Computed values

1. orthorhombic C2N2S [Cmce]: r2SCAN+D3(BJ) hole mass (harmonic mean over directions) 1.980 m_e
2. KLiSn4I10 [I422]: HSE06@PBE theoretical smallest direct gap 2.142 eV
3. monoclinic ZnSnMg2O4 [P2/m]: DFT (r2SCAN) energy of formation -1.92 eV per atom
4. calcite-type indium borate: GLLB-SC mean electron mass 0.46 electron masses
5. carbon tetrafluoride phase II, under 1.5 GPa: rVV10 (remark: doubtful: two programs disagree under rVV10) hole mass (harmonic mean over directions) 6.413 m_e
6. trigonal ordered ScSb0.5As0.25P0.25 [P-3m1]: DFT (r2SCAN) energy of formation -1.38 eV per atom
7. MnBAsO [Pmc21], at 3 GPa: PBEsol+U largest spin moment on one atom 4.127 μB
8. rhombohedral Mn3CdSe2Te2 [R3m]: AM05 (remark: not the ground state; doubtful: it includes the strain energy of another functional's geometry) energy of formation -0.12 eV per atom
9. cubic SnSc4Te3 [Pm-3m]: DFT (PBEsol) energy of formation -1.06 eV per atom
10. cubic SnGd3O [Pm-3m]: optPBE-vdW density of states within about 0.2 eV of the Fermi level 1.532 states/eV per atom, spin polarisation near the Fermi level -48.06 %, largest spin moment on one atom 6.746 μB
11. zircon scandium vanadate, biaxial ε∥ = -3%, (110) plane: hybrid DFT (HSE06) lattice constant a 6.815 Å, lattice constant c 5.927 Å, density 3.867 g/cm³, mean distance to the nearest neighbour 1.761 Å, shortest distance from O to its first shell of neighbours 1.685 Å, longest distance from O to its first shell of neighbours 1.685 Å [experimental value: unstrained ScVO4 (I41/amd): a = 6.777, c = 6.134 Å (X-ray powder diffraction), density 3.6 g/cm³]
12. MgBeZn2Se4 [I-42m]: BEEF-vdW theoretical band gap 2.01 eV
13. CoNiAgSb4 [C2/m], -0.5% biaxial strain in the (010) plane: DFT (r2SCAN) density of states within about 0.4 eV of the Fermi level 0.508 states/eV per atom
14. rhombohedral ordered Mo0.5W0.5B2 [R3m]: DFT (r2SCAN) density of states within about 0.4 eV of the Fermi level 0.277 states/eV per atom, energy relative to the R-3m order with 14% unlike pairs -0.419 meV/atom
15. orthorhombic Ni6Ti2HfMg3 [Cmmm]: DFT (r2SCAN) density of states within about 0.4 eV of the Fermi level 0.666 states/eV per atom
16. hexagonal Ga2GeN [P6_3/mmc], under 6 GPa: DFT (r2SCAN) change in volume -4.791 %